{"compound": "intact Si-N bond near the interface of nitrided SiO2 on Si(001)", "system": "1.5 Å into the amorphous SiO2 from interface 1, total charge 0, reaction: Si-N + HCl → Si-Cl + H-N", "method": "RPBE", "remark": "one path at one site in one model; may include a change elsewhere in the stack; not checked against measurements", "initial-state energy on the reaction path, measured from the bare neutral site and isolated HCl [eV]": 1.69, "transition-state energy relative to the isolated neutral site and gas-phase HCl [eV]": 4.45, "final-state energy relative to the isolated neutral site and gas-phase HCl [eV]": 2.37}